- amorphous InGaZnO4 with a low mass density of 4.75 g cm⁻³, O atom (bonded to 2 In and 2 Ga at 1.88 to 2.39 Å), quenched sample no. 7, free of defects: r2SCAN with semicore states (remark: such values missed their lab check; a learned potential made the glass) ¹⁷O NMR quadrupolar coupling parameter C_Q 3.59 MHz